Computed values

Compound & Space group & System & Method & Result \\
\hline
MgZn2WN4 & I-42m & - & M11 & theoretical band gap 8.82 eV \\
ScIr$_{2}$In & Fm$\bar{3}$m & - & PET-OMAD-S (machine-learned potential) & G$_{H}$ 84.02 GPa; polycrystalline Young's modulus (Hill) 219.2 GPa; C$_{11}$ 256.8 GPa; C$_{12}$ 151.4 GPa; C$_{44}$ 114.9 GPa; polycrystalline Poisson's ratio ν (Hill average) 0.304 \\
WGe$_{2}$ & I4/mmm & -2% (001) biaxial strain & HSE06 & min. optical phonon freq. at Γ (imag. as negative) 186.5 cm^-1 \\
MgCu$_{5}$ & P6/mmm & - & WC & formation enthalpy -0.02 eV/atom \\